compound & space group & system & functional & remark & result \\
\hline
Lu4CoSn8 & Pmm2 & +0.5% biaxial strain in the (001) plane & PBEsol & - & density of states within about 0.4 eV of the Fermi level 0.499 states/eV per atom; energy relative to the unstrained cell 0.431 meV/atom; mean in-plane stress, positive in tension 0.627 GPa \\
Hf3Ti3Al6C10 & P3m1 & at 10 GPa & r2SCAN & - & density of states within about 0.4 eV of the Fermi level 0.101 states/eV per atom \\
Mn3PtNi8 & C2/m, monoclinic & - & PBEsol & - & density of states within about 0.4 eV of the Fermi level 0.987 states/eV per atom; spin polarisation near the Fermi level 12.74 %; largest spin moment on one atom 3.054 μB \\
Nb3VO8 & C2/m, monoclinic & - & SCAN & - & density of states within about 0.4 eV of the Fermi level 0.340 states/eV per atom; spin polarisation near the Fermi level 41.37 %; largest spin moment on one atom 2.043 μB \\
MoTa2VO8 & Cm, monoclinic & biaxially strained by +1% in the (001) plane & revPBE & - & density of states within about 0.4 eV of the Fermi level 0.302 states/eV per atom; spin polarisation near the Fermi level -16.07 %; largest spin moment on one atom 1.958 μB \\
Ru2AlO4 & Fd-3m, cubic & - & AM05 & - & density of states within about 0.4 eV of the Fermi level 0.542 states/eV per atom; spin polarisation near the Fermi level -29.13 %; largest spin moment on one atom 0.495 μB \\
K3W4O12 & Im-3m, cubic & P = 12 GPa & r2SCAN & doubtful & density of states within about 0.4 eV of the Fermi level 0.165 states/eV per atom \\
beta-silver(I) telluride & P21/c, monoclinic & biaxially strained by +0.8% in the (010) plane & SCAN & doubtful & density of states within about 0.4 eV of the Fermi level 0.060 states/eV per atom \\
BaW6O18 & P6mm, hexagonal & - & r2SCAN & - & density of states within about 0.4 eV of the Fermi level 0.157 states/eV per atom \\
Si2CGe & Cm, monoclinic & +2.4% uniaxial deformation along [100] & GFN1-xTB (tight binding) & - & density of states within about 0.4 eV of the Fermi level 0.130 states/eV per atom; energy relative to the unstrained cell 4.850 meV/atom; uniaxial stress, positive in tension 3.829 GPa \\
HfZrTa2S8 & P2/m, monoclinic & - & r²SCAN+rVV10 & - & density of states within about 0.4 eV of the Fermi level 0.313 states/eV per atom \\
MoNbAl4 & P2, monoclinic & - & PBE & - & density of states within about 0.4 eV of the Fermi level 0.765 states/eV per atom \\
SnSi5C4Ge2 & P3m1, trigonal & - & GFN1-xTB (tight binding) & - & density of states within about 0.4 eV of the Fermi level 0.091 states/eV per atom \\
AgHgS & Cmcm, orthorhombic & - & AM05 & doubtful & density of states within about 0.4 eV of the Fermi level 0.172 states/eV per atom \\
Co2Ir2NiCu3 & P1, triclinic & biaxially strained by +1.6% in the (001) plane & LAK & - & density of states within about 0.4 eV of the Fermi level 0.709 states/eV per atom; spin polarisation near the Fermi level -39.22 %; largest spin moment on one atom 2.169 μB \\
PtMo3Te8 & Pmm2, orthorhombic & biaxially strained by +1.5% in the (010) plane & LDA & - & density of states within about 0.4 eV of the Fermi level 0.428 states/eV per atom \\
Ga3Al2InSb6 & Cm, monoclinic & - & PBEsol & - & density of states within about 0.4 eV of the Fermi level 0.398 states/eV per atom \\
TiMoN2 & P3m1, trigonal & biaxially strained by -1.5% in the (10-10) plane & PBEsol & - & density of states within about 0.4 eV of the Fermi level 0.401 states/eV per atom; energy relative to the unstrained cell 10.70 meV/atom; mean in-plane stress, positive in tension -11.49 GPa \\
Pd2Au2In3Sn & Amm2, orthorhombic & - & LAK & - & density of states within about 0.4 eV of the Fermi level 0.317 states/eV per atom \\
Ti2TaNbO8 & Pm & +0.8% biaxial strain in the (100) plane & PBE & doubtful & density of states within about 0.4 eV of the Fermi level 0.477 states/eV per atom \\
filled skutterudite LaFe4Sb12 & - & biaxially strained by +2.25% in the (111) plane & TPSS & - & density of states within about 0.4 eV of the Fermi level 0.338 states/eV per atom; spin polarisation near the Fermi level -49.14 %; largest spin moment on one atom 0.406 μB \\
Ti2SiGe & P21/m, monoclinic & +1% (001) biaxial strain, out-of-plane dimension fixed & PBEsol & - & density of states within about 0.4 eV of the Fermi level 0.465 states/eV per atom; energy relative to the unstrained cell 3.319 meV/atom; mean in-plane stress, positive in tension 3.394 GPa \\
W2Re2S3Se5 & P3m1, trigonal & - & LDA & - & density of states within about 0.4 eV of the Fermi level 0.438 states/eV per atom \\
cadmium sulphide & P-6m2, hexagonal & - & r2SCAN & - & density of states within about 0.4 eV of the Fermi level 0.102 states/eV per atom \\
CoNiSi4 & R-3m & +1% uniaxial strain along [1-100], other dimensions held & optB88-vdW & - & density of states within about 0.4 eV of the Fermi level 0.214 states/eV per atom \\
Ba3ZrTi2Se9 & P4mm, tetragonal & biaxially strained by -2.4% in the (100) plane & PBEsol & - & density of states within about 0.4 eV of the Fermi level 0.259 states/eV per atom; energy relative to the unstrained cell 9.732 meV/atom; mean in-plane stress, positive in tension -2.905 GPa \\
HfTaMoC3 & P-3m1, trigonal & P = 5 GPa & LDA & - & density of states within about 0.4 eV of the Fermi level 0.350 states/eV per atom \\
TaWS4 & Cm, monoclinic & uniaxial ε_[100] = +3.6%, ε⊥ = 0 & PBE & doubtful: the average over energy may be far from the value at the Fermi level itself, and can even change the other way & density of states within about 0.4 eV of the Fermi level 0.317 states/eV per atom \\
TiTa4NbC6 & P3m1, trigonal & +2.4% uniaxial deformation along [0001] & PBE & - & density of states within about 0.4 eV of the Fermi level 0.317 states/eV per atom \\
La2YTi3O9 & P-3m1, trigonal & P = 2 GPa & vdW-DF & - & density of states within about 0.4 eV of the Fermi level 0.432 states/eV per atom \\
HfZr2VN4 & Pmm2, orthorhombic & spin-unpolarized & PBE & - & density of states within about 0.4 eV of the Fermi level 0.501 states/eV per atom; energy relative to the ferromagnetic start 85.06 meV per V atom \\
fluorite-type vanadium dihydride & - & - & r2SCAN & - & density of states within about 0.4 eV of the Fermi level 0.480 states/eV per atom; highest zone-centre vibration of the computed cell 1445 cm⁻¹ \\